Calculated properties

DFT-HSE06 gives a Ru interstitial in monoclinic HfO2 (charge +2, spin 1, about Ci symmetry, nucleus: Ru with 4 O at 2.00 Å and 2 Hf at 2.56 to 2.57 Å, part of the defect and with the most spin) (remark: transition-metal guests' couplings missed their lab check; the ground state is unsure; the orbital term is left out, and may be large) a weakest principal component of the ruthenium-101 hyperfine interaction of -6.99 MHz, an A(¹⁰¹Ru) principal component of intermediate magnitude of -41.6 MHz, an A(¹⁰¹Ru) principal component of largest magnitude of -72.6 MHz and a core-polarization part of the isotropic ¹⁰¹Ru hyperfine coupling of 19.6 MHz.